Calculated properties

| compound | space group | system | functional | remark | log10 of the vacancies per host atom needed to trap half of the C (100 °C) | log10 of the vacancies per host atom needed to trap half of the C (400 °C) | log10 of the vacancies per host atom needed to trap half of the C (800 °C) |
|---|---|---|---|---|---|---|---|
| cubic AuAl₂ | Fm-3m | carbon trapped by the gold vacancy | r2SCAN+rVV10 on rescaled r2SCAN geometries | not checked against measurements | -38.9 | -22.3 | -14.7 |
| cubic Ni₃Si | Pm-3m | carbon trapped by the nickel vacancy | RPBE on rescaled r2SCAN geometries | not checked against measurements | -6.8 | -4.2 | -3.0 |
| trigonal Ni₂Al₃ | P-3m1 | carbon trapped by the aluminum vacancy, minimum-energy site among the crystallographically distinct Al positions | r2SCAN+rVV10 on rescaled r2SCAN geometries | not checked against measurements | -24.6 | -14.1 | -9.3 |